First-principles data

optB88-vdW run on monoclinic tin sulfide SnS in No. 11, +2% biaxial strain parallel to (001), zero out-of-plane strain finished: electron band mass = 0.23 m_e [experiment: unstrained SnS (Pnma): electron mass 0.45 m_e (density-of-states, approximate)]